Relaxed structures from a DFT study of these cases:
- Si2Cl6 adsorbed on a full inhibitor layer of butanethiol (bound by BuSH → C4H9S* + ½ H2; 5.6 per nm²) on bare TiN(100)
- the reaction [C4H9S]* + Si2Cl6 → Cl* + [C4H9S]Si(SiCl3)Cl2 at a full inhibitor layer of butanethiol (bound by BuSH → C4H9S* + ½ H2; 5.6 per nm²) on bare TiN(100)
- the reaction Si2Cl6 → Si(SiCl3)Cl2* + Cl* at a full inhibitor layer of butanethiol (bound by BuSH → C4H9S* + ½ H2; 5.6 per nm²) on bare TiN(100)
- the reaction Si2Cl6 → SiCl3* + SiCl3* at a full inhibitor layer of butanethiol (bound by BuSH → C4H9S* + ½ H2; 5.6 per nm²) on bare TiN(100)
- Si2Cl6 adsorbed on a full inhibitor layer of butanethiol (bound by BuSH → C4H9S* + ½ H2; 5.6 per nm²), less one molecule per cell, on bare TiN(100)
- the reaction Si2Cl6 → Si(SiCl3)Cl2* + Cl* at a full inhibitor layer of butanethiol (bound by BuSH → C4H9S* + ½ H2; 5.6 per nm²), less one molecule per cell, on bare TiN(100)
- the reaction [C4H9S]* + Si2Cl6 → Cl* + [C4H9S]Si(SiCl3)Cl2 at a full inhibitor layer of butanethiol (bound by BuSH → C4H9S* + ½ H2; 5.6 per nm²), less one molecule per cell, on bare TiN(100)
- the reaction Si2Cl6 → SiCl3* + SiCl3* at a full inhibitor layer of butanethiol (bound by BuSH → C4H9S* + ½ H2; 5.6 per nm²), less one molecule per cell, on bare TiN(100)

They can include metastable forms and reference structures, such as a clean host or a free molecule. Learned potentials proposed many of the starting structures, and made any amorphous part.

A slab (C40Cl6H90N80S10Si2Ti80), relaxed in r2SCAN+rVV10 with the first 80 atoms held:
308
Lattice="13.3585 0 0 0 13.3585 0 0 0 32.5" pbc="T T F"
N 0 0 6
N 6.679 0 6
Ti 4.676 0.668 6
Ti 11.355 0.668 6
N 2.672 1.336 6
N 9.351 1.336 6
Ti 0.668 2.004 6
Ti 7.347 2.004 6
N 5.343 2.672 6
N 12.023 2.672 6
Ti 3.34 3.34 6
Ti 10.019 3.34 6
N 1.336 4.008 6
N 8.015 4.008 6
Ti 6.011 4.676 6
Ti 12.691 4.676 6
N 4.008 5.343 6
N 10.687 5.343 6
Ti 2.004 6.011 6
Ti 8.683 6.011 6
N 0 6.679 6
N 6.679 6.679 6
Ti 4.676 7.347 6
Ti 11.355 7.347 6
N 2.672 8.015 6
N 9.351 8.015 6
Ti 0.668 8.683 6
Ti 7.347 8.683 6
N 5.343 9.351 6
N 12.023 9.351 6
Ti 3.34 10.019 6
Ti 10.019 10.019 6
N 1.336 10.687 6
N 8.015 10.687 6
Ti 6.011 11.355 6
Ti 12.691 11.355 6
N 4.008 12.023 6
N 10.687 12.023 6
Ti 2.004 12.691 6
Ti 8.683 12.691 6
Ti 0 0 8.112
Ti 6.679 0 8.112
N 4.676 0.668 8.112
N 11.355 0.668 8.112
Ti 2.672 1.336 8.112
Ti 9.351 1.336 8.112
N 0.668 2.004 8.112
N 7.347 2.004 8.112
Ti 5.343 2.672 8.112
Ti 12.023 2.672 8.112
N 3.34 3.34 8.112
N 10.019 3.34 8.112
Ti 1.336 4.008 8.112
Ti 8.015 4.008 8.112
N 6.011 4.676 8.112
N 12.691 4.676 8.112
Ti 4.008 5.343 8.112
Ti 10.687 5.343 8.112
N 2.004 6.011 8.112
N 8.683 6.011 8.112
Ti 0 6.679 8.112
Ti 6.679 6.679 8.112
N 4.676 7.347 8.112
N 11.355 7.347 8.112
Ti 2.672 8.015 8.112
Ti 9.351 8.015 8.112
N 0.668 8.683 8.112
N 7.347 8.683 8.112
Ti 5.343 9.351 8.112
Ti 12.023 9.351 8.112
N 3.34 10.019 8.112
N 10.019 10.019 8.112
Ti 1.336 10.687 8.112
Ti 8.015 10.687 8.112
N 6.011 11.355 8.112
N 12.691 11.355 8.112
Ti 4.008 12.023 8.112
Ti 10.687 12.023 8.112
N 2.004 12.691 8.112
N 8.683 12.691 8.112
Ti 4.662 0.661 10.235
Ti 11.367 0.674 10.224
Ti 0.655 1.997 10.236
Ti 7.359 2.01 10.223
Ti 3.352 3.345 10.223
Ti 10.005 3.333 10.235
Ti 5.998 4.669 10.235
Ti 12.703 4.681 10.224
Ti 1.991 6.005 10.236
Ti 8.695 6.018 10.223
Ti 11.342 7.34 10.236
Ti 4.688 7.354 10.223
Ti 0.68 8.689 10.224
Ti 7.334 8.676 10.236
Ti 3.326 10.012 10.236
Ti 10.031 10.024 10.224
Ti 12.677 11.347 10.236
Ti 6.023 11.36 10.224
Ti 2.016 12.696 10.224
Ti 8.669 12.683 10.236
N 6.673 0.009 10.266
N 2.665 1.344 10.265
N 9.355 1.325 10.268
N 5.347 2.662 10.268
N 12.016 2.68 10.266
N 1.34 3.997 10.269
N 8.009 4.017 10.265
N 10.691 5.333 10.268
N 4.001 5.352 10.265
N 6.683 6.669 10.268
N 13.352 6.688 10.266
N 2.676 8.005 10.269
N 9.345 8.024 10.266
N 12.027 9.341 10.269
N 5.337 9.36 10.266
N 1.33 10.695 10.266
N 8.019 10.676 10.269
N 4.011 12.012 10.269
N 10.68 12.031 10.266
N 0.004 13.348 10.269
N 4.608 0.636 12.293
N 11.413 0.698 12.258
N 0.6 1.972 12.293
N 7.406 2.034 12.256
N 9.95 3.308 12.29
N 3.4 3.37 12.255
N 5.944 4.644 12.292
N 12.75 4.705 12.26
N 1.937 5.98 12.294
N 8.742 6.042 12.256
N 11.288 7.315 12.293
N 4.735 7.378 12.256
N 0.727 8.713 12.259
N 7.28 8.652 12.294
N 3.273 9.988 12.295
N 10.078 10.049 12.257
N 12.623 11.323 12.292
N 6.07 11.385 12.257
N 2.063 12.72 12.259
N 8.615 12.659 12.292
Ti 6.67 0.023 12.374
Ti 9.365 1.313 12.37
Ti 2.664 1.358 12.373
Ti 5.358 2.649 12.37
Ti 12.013 2.695 12.374
Ti 1.351 3.984 12.369
Ti 8.006 4.032 12.373
Ti 10.702 5.321 12.37
Ti 3.999 5.367 12.373
Ti 6.693 6.658 12.37
Ti 13.35 6.702 12.375
Ti 2.686 7.992 12.371
Ti 9.342 8.038 12.375
Ti 12.037 9.327 12.371
Ti 5.334 9.375 12.375
Ti 1.327 10.71 12.375
Ti 8.03 10.663 12.371
Ti 4.022 12 12.372
Ti 10.678 12.046 12.374
Ti 0.014 13.335 12.371
S 10.269 0.08 14.512
S 6.271 1.423 14.512
S 2.269 2.746 14.509
S 11.594 4.084 14.512
S 7.6 5.434 14.51
S 3.604 6.764 14.512
S 12.95 8.088 14.517
S 8.947 9.43 14.516
S 4.935 10.774 14.517
S 0.917 12.1 14.516
H 0.09 1.919 15.139
H 9.399 3.279 15.129
H 12.091 11.28 15.147
H 4.094 0.61 15.176
H 5.421 4.62 15.165
H 1.426 5.953 15.173
H 10.772 7.267 15.171
H 6.769 8.614 15.174
H 2.754 9.965 15.173
H 8.083 12.631 15.157
C 5.051 0.759 15.688
C 1.038 2.075 15.666
C 10.348 3.417 15.659
C 6.377 4.766 15.68
C 2.384 6.096 15.685
C 11.73 7.409 15.685
C 7.726 8.76 15.688
C 3.709 10.115 15.689
C 13.041 11.429 15.673
C 9.039 12.77 15.675
H 1.397 1.092 15.981
H 10.696 2.427 15.96
H 6.736 3.779 15.98
H 2.741 5.108 15.985
H 12.09 6.42 15.977
H 8.086 7.774 15.988
H 4.066 9.13 15.999
H 0.04 10.443 15.978
H 9.393 11.78 15.972
H 5.41 13.133 15.994
H 0.46 3.962 16.503
H 9.731 5.275 16.539
H 3.126 11.994 16.546
H 12.442 13.298 16.54
H 8.448 1.275 16.556
H 4.467 2.635 16.55
H 5.787 6.634 16.556
H 1.809 7.97 16.557
H 11.132 9.265 16.58
H 7.143 10.631 16.563
C 8.88 0.324 16.882
C 4.892 1.684 16.886
C 0.851 3.002 16.855
C 10.174 4.328 16.865
C 6.214 5.681 16.884
C 2.229 7.014 16.888
C 11.569 8.314 16.898
C 7.563 9.675 16.892
C 3.542 11.04 16.886
C 12.861 12.343 16.875
H 9.872 0.55 17.29
H 5.884 1.907 17.297
H 1.827 3.205 17.311
H 11.162 4.567 17.275
H 7.204 5.903 17.3
H 3.221 7.231 17.302
H 12.561 8.542 17.307
H 8.553 9.892 17.312
H 4.53 11.258 17.309
H 0.485 12.563 17.309
H 12.304 2.199 17.442
H 1.666 10.223 17.544
H 10.98 11.516 17.515
H 3.026 0.862 17.575
H 8.328 3.465 17.556
H 4.35 4.844 17.556
H 0.358 6.2 17.562
H 9.717 7.461 17.583
H 5.691 8.851 17.557
H 7.023 12.845 17.574
C 13.272 2.42 17.906
C 11.966 11.728 17.946
C 4.021 1.082 17.982
C 9.321 3.697 17.959
C 5.341 5.064 17.971
C 1.35 6.412 17.978
C 10.711 7.684 17.989
C 6.682 9.065 17.976
C 2.653 10.44 17.969
C 8.019 13.064 17.977
H 9.761 2.736 18.246
H 12.379 10.759 18.244
H 4.441 0.117 18.285
H 0.308 1.46 18.257
H 5.765 4.098 18.264
H 1.764 5.444 18.282
H 11.143 6.718 18.273
H 7.098 8.096 18.273
H 3.067 9.475 18.279
H 8.446 12.098 18.267
H 12.717 4.335 18.775
H 11.408 0.234 18.92
H 3.437 2.943 18.946
H 0.807 8.288 18.93
H 6.112 10.924 18.947
H 2.079 12.312 18.917
H 7.449 1.559 18.962
H 8.735 5.542 18.951
H 4.765 6.917 18.952
H 10.134 9.528 18.984
C 13.073 3.352 19.091
C 7.892 0.591 19.21
C 3.889 1.981 19.204
C 9.184 4.576 19.195
C 5.197 5.945 19.204
C 1.215 7.311 19.2
C 10.576 8.559 19.228
C 6.54 9.952 19.205
C 2.5 11.34 19.189
C 11.815 12.611 19.177
H 4.867 2.187 19.647
H 0.656 3.505 19.626
H 10.162 4.772 19.642
H 8.872 0.783 19.656
H 6.169 6.13 19.67
H 2.187 7.48 19.671
H 11.552 8.748 19.682
H 7.512 10.135 19.671
H 3.468 11.523 19.665
H 12.782 12.776 19.658
H 12.339 2.947 19.791
H 0.555 6.867 19.948
H 1.842 10.888 19.935
H 11.15 12.157 19.915
H 7.265 0.121 19.972
H 3.267 1.517 19.972
H 8.56 4.098 19.954
H 4.552 5.477 19.952
H 9.943 8.083 19.982
H 5.893 9.49 19.954
Cl 0.893 1.015 21.641
Cl 12.109 5.44 21.816
Cl 1.977 4.627 21.98
Cl 11.046 1.794 22.086
Si 12.937 2.056 22.794
Si 0.143 4.347 22.819
Cl 13.031 1.334 24.694
Cl 0.201 4.992 24.748

A slab (C36Cl6H81N80S9Si2Ti80), relaxed in r2SCAN+rVV10 with the first 80 atoms held:
294
Lattice="13.3585 0 0 0 13.3585 0 0 0 32.5" pbc="T T F"
N 0 0 6
N 6.679 0 6
Ti 4.676 0.668 6
Ti 11.355 0.668 6
N 2.672 1.336 6
N 9.351 1.336 6
Ti 0.668 2.004 6
Ti 7.347 2.004 6
N 5.343 2.672 6
N 12.023 2.672 6
Ti 3.34 3.34 6
Ti 10.019 3.34 6
N 1.336 4.008 6
N 8.015 4.008 6
Ti 6.011 4.676 6
Ti 12.691 4.676 6
N 4.008 5.343 6
N 10.687 5.343 6
Ti 2.004 6.011 6
Ti 8.683 6.011 6
N 0 6.679 6
N 6.679 6.679 6
Ti 4.676 7.347 6
Ti 11.355 7.347 6
N 2.672 8.015 6
N 9.351 8.015 6
Ti 0.668 8.683 6
Ti 7.347 8.683 6
N 5.343 9.351 6
N 12.023 9.351 6
Ti 3.34 10.019 6
Ti 10.019 10.019 6
N 1.336 10.687 6
N 8.015 10.687 6
Ti 6.011 11.355 6
Ti 12.691 11.355 6
N 4.008 12.023 6
N 10.687 12.023 6
Ti 2.004 12.691 6
Ti 8.683 12.691 6
Ti 0 0 8.112
Ti 6.679 0 8.112
N 4.676 0.668 8.112
N 11.355 0.668 8.112
Ti 2.672 1.336 8.112
Ti 9.351 1.336 8.112
N 0.668 2.004 8.112
N 7.347 2.004 8.112
Ti 5.343 2.672 8.112
Ti 12.023 2.672 8.112
N 3.34 3.34 8.112
N 10.019 3.34 8.112
Ti 1.336 4.008 8.112
Ti 8.015 4.008 8.112
N 6.011 4.676 8.112
N 12.691 4.676 8.112
Ti 4.008 5.343 8.112
Ti 10.687 5.343 8.112
N 2.004 6.011 8.112
N 8.683 6.011 8.112
Ti 0 6.679 8.112
Ti 6.679 6.679 8.112
N 4.676 7.347 8.112
N 11.355 7.347 8.112
Ti 2.672 8.015 8.112
Ti 9.351 8.015 8.112
N 0.668 8.683 8.112
N 7.347 8.683 8.112
Ti 5.343 9.351 8.112
Ti 12.023 9.351 8.112
N 3.34 10.019 8.112
N 10.019 10.019 8.112
Ti 1.336 10.687 8.112
Ti 8.015 10.687 8.112
N 6.011 11.355 8.112
N 12.691 11.355 8.112
Ti 4.008 12.023 8.112
Ti 10.687 12.023 8.112
N 2.004 12.691 8.112
N 8.683 12.691 8.112
Ti 4.695 0.656 10.212
Ti 11.373 0.671 10.218
N 2.677 1.336 10.234
Ti 0.652 1.997 10.208
Ti 7.363 2.023 10.24
Ti 10.023 3.321 10.246
Ti 5.996 4.662 10.244
Ti 12.7 4.685 10.221
N 10.681 5.347 10.24
Ti 1.982 6.005 10.24
Ti 8.664 6.024 10.21
Ti 4.681 7.334 10.239
Ti 11.338 7.373 10.22
Ti 0.678 8.689 10.223
Ti 7.329 8.678 10.236
Ti 3.332 10 10.231
Ti 10.024 10.033 10.221
Ti 12.677 11.345 10.231
Ti 6.027 11.357 10.222
Ti 2.018 12.667 10.201
Ti 8.675 12.699 10.244
N 6.686 0.012 10.268
N 9.361 1.331 10.279
N 5.342 2.666 10.273
N 12.026 2.68 10.26
Ti 3.339 3.36 10.255
N 1.329 4.001 10.275
N 8.016 4.015 10.277
N 3.993 5.346 10.281
N 6.671 6.669 10.273
N 13.344 6.692 10.265
N 2.673 7.999 10.273
N 9.338 8.032 10.262
N 5.335 9.352 10.269
N 12.025 9.351 10.265
N 1.331 10.685 10.264
N 8.02 10.683 10.269
N 4.019 12.004 10.257
N 10.683 12.036 10.268
N 0.012 13.342 10.261
N 4.623 0.619 12.247
N 11.445 0.694 12.247
Ti 2.691 1.334 12.213
N 0.712 1.936 12.243
Ti 10.679 5.349 12.222
N 8.725 6.056 12.24
N 2.079 12.698 12.221
N 7.421 2.038 12.296
N 5.94 4.64 12.308
N 12.651 4.744 12.286
N 1.907 5.981 12.296
N 11.278 7.341 12.28
N 4.724 7.371 12.276
N 0.718 8.71 12.261
N 7.276 8.652 12.295
N 3.274 9.979 12.292
N 10.076 10.059 12.254
N 12.631 11.329 12.298
N 6.073 11.385 12.254
N 8.62 12.667 12.299
Ti 6.668 0.039 12.369
Ti 9.39 1.334 12.389
Ti 5.346 2.665 12.385
Ti 12.061 2.666 12.374
N 3.324 3.327 12.443
N 10.036 3.347 12.421
Ti 1.275 3.999 12.365
Ti 8.024 4.024 12.391
Ti 3.971 5.334 12.401
Ti 6.691 6.646 12.379
Ti 13.325 6.724 12.367
Ti 2.684 7.981 12.373
Ti 9.328 8.058 12.369
Ti 12.031 9.339 12.376
Ti 5.336 9.367 12.379
Ti 1.332 10.706 12.371
Ti 8.026 10.68 12.374
Ti 4.031 11.979 12.356
Ti 10.684 12.054 12.379
Ti 0.035 13.318 12.366
S 10.287 0.115 14.502
S 6.062 1.467 14.527
S 13.296 2.999 14.534
S 7.67 5.414 14.54
S 3.583 6.692 14.537
S 12.926 8.174 14.546
S 8.926 9.481 14.511
S 4.93 10.785 14.511
S 0.981 12.175 14.489
H 3.92 0.385 14.738
H 12.027 4.997 14.922
H 1.379 5.908 15.141
H 8.086 12.675 15.094
H 10.37 3.214 15.177
H 5.524 4.568 15.231
H 6.751 8.666 15.177
H 2.754 9.95 15.154
H 12.156 11.469 15.238
H 10.73 7.43 15.257
C 4.593 0.907 15.433
H 3.508 2.768 15.402
C 12.276 4.123 15.536
C 9.008 12.888 15.646
C 6.479 4.735 15.741
C 2.329 6.014 15.675
C 7.705 8.829 15.692
C 3.705 10.108 15.674
C 13.123 11.632 15.726
C 11.688 7.607 15.76
C 11.013 3.429 16.036
H 2.659 5.014 15.973
H 8.07 7.85 16.012
H 4.072 9.124 15.979
H 4.923 0.151 16.15
C 3.852 2.031 16.141
H 6.855 3.757 16.053
H 0.106 10.667 16.107
H 9.356 11.941 16.065
H 2.013 0.936 16.234
H 12.042 6.654 16.153
H 8.401 1.488 16.27
H 12.681 0.26 16.41
H 12.896 4.472 16.367
H 11.288 2.454 16.454
H 11.095 9.527 16.532
H 7.1 10.71 16.53
H 3.042 11.951 16.549
H 5.919 6.625 16.59
H 1.792 7.892 16.552
C 8.756 0.561 16.734
H 10.047 5.242 16.707
H 4.538 2.559 16.812
C 13.011 12.664 16.838
C 2.66 1.49 16.922
H 1.446 3.273 16.876
C 6.296 5.658 16.936
C 2.175 6.923 16.888
C 11.525 8.593 16.907
C 7.531 9.766 16.878
C 3.523 11.023 16.875
C 10.234 4.229 17.079
H 9.698 0.8 17.24
H 9.246 3.768 17.195
H 6.838 13.091 17.234
H 3.165 7.109 17.32
H 12.516 8.838 17.309
H 8.516 10.004 17.296
H 4.507 11.299 17.273
H 0.646 12.841 17.262
H 7.271 5.843 17.403
H 4.356 4.924 17.505
H 0.264 6.182 17.54
H 11.068 12.054 17.536
C 1.849 2.573 17.611
H 9.662 7.792 17.634
H 5.665 8.94 17.556
H 1.717 10.095 17.586
H 3.019 0.766 17.664
C 7.738 0.078 17.758
C 5.336 5.08 17.971
C 1.26 6.352 17.966
C 10.659 8.025 18.027
C 6.655 9.166 17.971
C 2.7 10.375 17.982
C 12.065 12.238 17.953
H 6.896 2.009 18.246
H 1.003 2.149 18.159
H 2.458 3.139 18.32
H 5.687 4.087 18.278
H 1.631 5.37 18.279
H 7.077 8.206 18.285
H 3.181 9.438 18.287
H 8.138 12.562 18.283
C 10.924 4.274 18.436
H 11.909 4.745 18.377
H 11.085 7.072 18.36
H 12.401 11.281 18.37
H 11.656 0.887 18.658
C 7.368 1.164 18.757
H 11.068 3.263 18.829
H 4.83 6.962 18.93
H 0.742 8.244 18.899
H 10.136 9.938 18.916
H 6.091 11.047 18.9
H 2.013 12.205 18.924
C 11.982 13.282 19.058
H 10.338 4.835 19.168
C 5.185 5.964 19.202
C 1.14 7.265 19.179
C 10.541 8.969 19.217
C 6.51 10.078 19.182
C 2.53 11.281 19.193
H 8.255 1.544 19.271
H 12.96 0.079 19.523
H 6.673 0.798 19.514
H 2.117 7.428 19.643
H 7.481 10.265 19.647
H 3.499 11.559 19.615
H 6.141 6.086 19.717
H 11.521 9.15 19.668
H 11.281 12.99 19.843
H 4.474 5.538 19.913
H 0.48 6.838 19.936
H 5.856 9.638 19.938
H 9.889 8.558 19.99
H 1.951 10.794 19.981
Cl 4.226 2.302 20.428
Cl 0.205 3.786 20.713
Cl 1.938 0.288 21.759
Si 3.004 1.999 22.029
Si 1.518 3.776 22.265
Cl 2.554 5.528 22.299
Cl 4.136 1.848 23.711
Cl 0.498 3.552 24.01

A slab (C36Cl6H81N80S9Si2Ti80), relaxed in r2SCAN+rVV10 with the first 80 atoms held:
294
Lattice="13.3585 0 0 0 13.3585 0 0 0 32.5" pbc="T T F"
N 0 0 6
N 6.679 0 6
Ti 4.676 0.668 6
Ti 11.355 0.668 6
N 2.672 1.336 6
N 9.351 1.336 6
Ti 0.668 2.004 6
Ti 7.347 2.004 6
N 5.343 2.672 6
N 12.023 2.672 6
Ti 3.34 3.34 6
Ti 10.019 3.34 6
N 1.336 4.008 6
N 8.015 4.008 6
Ti 6.011 4.676 6
Ti 12.691 4.676 6
N 4.008 5.343 6
N 10.687 5.343 6
Ti 2.004 6.011 6
Ti 8.683 6.011 6
N 0 6.679 6
N 6.679 6.679 6
Ti 4.676 7.347 6
Ti 11.355 7.347 6
N 2.672 8.015 6
N 9.351 8.015 6
Ti 0.668 8.683 6
Ti 7.347 8.683 6
N 5.343 9.351 6
N 12.023 9.351 6
Ti 3.34 10.019 6
Ti 10.019 10.019 6
N 1.336 10.687 6
N 8.015 10.687 6
Ti 6.011 11.355 6
Ti 12.691 11.355 6
N 4.008 12.023 6
N 10.687 12.023 6
Ti 2.004 12.691 6
Ti 8.683 12.691 6
Ti 0 0 8.112
Ti 6.679 0 8.112
N 4.676 0.668 8.112
N 11.355 0.668 8.112
Ti 2.672 1.336 8.112
Ti 9.351 1.336 8.112
N 0.668 2.004 8.112
N 7.347 2.004 8.112
Ti 5.343 2.672 8.112
Ti 12.023 2.672 8.112
N 3.34 3.34 8.112
N 10.019 3.34 8.112
Ti 1.336 4.008 8.112
Ti 8.015 4.008 8.112
N 6.011 4.676 8.112
N 12.691 4.676 8.112
Ti 4.008 5.343 8.112
Ti 10.687 5.343 8.112
N 2.004 6.011 8.112
N 8.683 6.011 8.112
Ti 0 6.679 8.112
Ti 6.679 6.679 8.112
N 4.676 7.347 8.112
N 11.355 7.347 8.112
Ti 2.672 8.015 8.112
Ti 9.351 8.015 8.112
N 0.668 8.683 8.112
N 7.347 8.683 8.112
Ti 5.343 9.351 8.112
Ti 12.023 9.351 8.112
N 3.34 10.019 8.112
N 10.019 10.019 8.112
Ti 1.336 10.687 8.112
Ti 8.015 10.687 8.112
N 6.011 11.355 8.112
N 12.691 11.355 8.112
Ti 4.008 12.023 8.112
Ti 10.687 12.023 8.112
N 2.004 12.691 8.112
N 8.683 12.691 8.112
Ti 4.694 0.656 10.212
Ti 11.373 0.671 10.221
N 2.677 1.336 10.233
Ti 0.653 1.998 10.209
Ti 7.364 2.024 10.243
Ti 10.023 3.322 10.247
Ti 5.997 4.661 10.244
Ti 12.699 4.685 10.223
N 10.681 5.347 10.24
Ti 1.982 6.005 10.241
Ti 8.665 6.024 10.212
Ti 4.681 7.335 10.24
Ti 11.338 7.373 10.222
Ti 0.677 8.69 10.225
Ti 7.33 8.678 10.237
Ti 3.333 10.001 10.232
Ti 10.024 10.033 10.225
Ti 12.677 11.345 10.232
Ti 6.028 11.356 10.223
Ti 2.017 12.665 10.203
Ti 8.677 12.7 10.245
N 6.686 0.012 10.267
N 9.362 1.332 10.28
N 5.342 2.667 10.272
N 12.025 2.68 10.262
Ti 3.339 3.361 10.255
N 1.329 4.002 10.273
N 8.016 4.015 10.277
N 3.994 5.345 10.281
N 6.672 6.669 10.273
N 13.344 6.692 10.266
N 2.673 7.999 10.273
N 9.338 8.031 10.263
N 5.336 9.352 10.269
N 12.024 9.352 10.265
N 1.331 10.685 10.264
N 8.02 10.684 10.269
N 4.019 12.005 10.256
N 10.683 12.036 10.27
N 0.011 13.342 10.261
N 4.622 0.619 12.243
Ti 2.692 1.333 12.212
N 0.712 1.935 12.24
Ti 10.678 5.348 12.222
N 8.725 6.054 12.245
N 2.079 12.698 12.222
N 11.443 0.695 12.254
N 7.42 2.039 12.297
N 5.939 4.641 12.307
N 12.651 4.744 12.285
N 1.908 5.982 12.297
N 11.278 7.341 12.281
N 4.724 7.371 12.276
N 0.718 8.71 12.262
N 7.276 8.652 12.292
N 3.275 9.98 12.292
N 10.075 10.059 12.259
N 12.631 11.331 12.298
N 6.073 11.385 12.253
N 8.622 12.668 12.297
Ti 6.668 0.039 12.365
Ti 9.389 1.336 12.391
Ti 5.345 2.666 12.382
Ti 12.059 2.667 12.373
N 3.323 3.327 12.442
N 10.037 3.348 12.426
Ti 1.276 3.998 12.364
Ti 8.023 4.024 12.394
Ti 3.97 5.335 12.401
Ti 6.692 6.644 12.374
Ti 13.326 6.725 12.366
Ti 2.686 7.982 12.37
Ti 9.329 8.057 12.37
Ti 12.031 9.341 12.378
Ti 5.336 9.367 12.376
Ti 1.332 10.707 12.37
Ti 8.026 10.678 12.371
Ti 4.033 11.979 12.354
Ti 10.683 12.059 12.381
Ti 0.035 13.319 12.367
S 10.265 0.12 14.517
S 6.053 1.472 14.517
S 13.314 3.001 14.527
S 7.665 5.394 14.549
S 3.589 6.697 14.538
S 12.927 8.189 14.548
S 8.921 9.458 14.512
S 4.937 10.79 14.508
S 0.978 12.183 14.491
H 3.919 0.374 14.732
H 11.973 4.958 14.877
H 8.073 12.612 15.03
H 1.381 5.936 15.143
H 5.502 4.571 15.216
H 6.75 8.614 15.16
H 2.762 9.961 15.161
H 12.15 11.477 15.226
H 3.437 2.746 15.346
H 10.733 7.45 15.267
C 4.581 0.918 15.419
C 12.361 4.17 15.536
H 10.501 3.08 15.61
C 8.97 12.844 15.617
C 6.455 4.719 15.734
C 2.332 6.031 15.679
C 7.699 8.785 15.681
C 3.715 10.122 15.678
C 13.111 11.649 15.721
C 11.692 7.629 15.767
H 6.813 3.732 16.037
H 2.649 5.028 15.979
H 8.073 7.808 15.997
H 4.08 9.141 15.991
H 9.33 11.898 16.029
C 3.825 2.047 16.101
H 0.093 10.689 16.115
H 4.913 0.182 16.155
H 13.058 4.648 16.23
H 12.045 6.677 16.161
H 2.028 0.898 16.286
H 8.275 1.406 16.256
C 11.235 3.498 16.309
H 12.659 0.282 16.382
H 1.821 7.921 16.543
H 11.104 9.555 16.526
H 7.057 10.649 16.524
H 3.06 11.976 16.536
H 5.888 6.597 16.601
C 8.635 0.48 16.716
H 4.509 2.62 16.734
H 10.117 5.295 16.702
C 12.982 12.691 16.823
C 2.677 1.494 16.936
H 11.645 2.647 16.865
H 1.38 3.22 16.884
C 6.277 5.631 16.937
C 2.187 6.948 16.887
C 11.531 8.622 16.91
C 7.507 9.714 16.87
C 3.534 11.048 16.871
H 6.757 12.863 17.058
H 9.54 0.736 17.278
C 10.558 4.469 17.271
H 3.179 7.122 17.321
H 12.523 8.869 17.308
H 8.486 9.972 17.289
H 4.518 11.321 17.27
H 0.61 12.87 17.263
H 7.255 5.822 17.394
H 8.685 3.406 17.502
H 4.352 4.874 17.527
H 0.261 6.24 17.544
H 5.658 8.847 17.548
H 11.032 12.07 17.488
C 1.852 2.568 17.622
H 9.671 7.822 17.644
H 1.722 10.13 17.574
H 3.086 0.806 17.686
C 7.571 13.286 17.658
H 11.323 4.912 17.921
C 12.018 12.27 17.923
H 6.531 1.782 18.05
C 5.335 5.038 17.982
C 1.258 6.404 17.967
C 10.662 8.074 18.038
C 6.643 9.093 17.963
C 2.702 10.413 17.978
C 9.484 3.813 18.125
H 1.057 2.127 18.228
H 7.991 12.447 18.225
H 2.469 3.189 18.277
H 5.702 4.048 18.28
H 1.614 5.421 18.297
H 7.084 8.14 18.272
H 3.177 9.478 18.295
H 11.092 7.133 18.398
H 12.355 11.322 18.359
H 11.548 0.917 18.603
C 7.008 0.972 18.609
H 9.896 2.988 18.713
H 9.036 4.527 18.82
H 0.774 8.32 18.862
H 10.119 10.004 18.878
H 6.027 10.951 18.907
H 2.006 12.252 18.896
H 4.812 6.908 18.957
C 11.9 13.325 19.015
H 7.793 1.415 19.227
C 5.188 5.915 19.218
C 1.144 7.338 19.165
C 10.529 9.045 19.203
C 6.48 9.995 19.179
C 2.517 11.328 19.178
H 6.259 0.54 19.278
H 12.87 0.155 19.482
H 2.116 7.486 19.642
H 7.449 10.21 19.638
H 3.48 11.608 19.614
H 6.151 6.052 19.719
H 11.504 9.244 19.657
H 11.204 13.022 19.8
H 4.496 5.475 19.94
H 0.462 6.939 19.918
H 5.847 9.53 19.938
H 9.875 8.647 19.982
H 1.925 10.848 19.961
Cl 13.229 3.768 20.408
Cl 3.943 2.194 20.564
Cl 1.525 0.232 21.749
Si 2.553 1.963 22.033
Si 1.056 3.75 22.062
Cl 2.129 5.476 22.167
Cl 13.241 3.569 23.715
Cl 3.496 1.912 23.836
